am-InGaZnO4, Zn atom (bonded to 4 O; 3.84 Å from the defect) at an O vacancy holding one H (charge -1; as H on metal; the missing O was bonded to 1 In and 2 Zn; nearest metals Zn at 1.9 Å, In at 2.2 Å, Zn at 2.4 Å, Ga at 3.0 Å and Zn at 3.5 Å); LAK on r²SCAN geometries (remark: such values missed their lab check; a learned potential made the glass; metals trap two of the electrons, and in HSE06 such forms are almost never as stable as charge +1); C_Q (e²qQ/h) of ⁶⁷Zn 23.6 MHz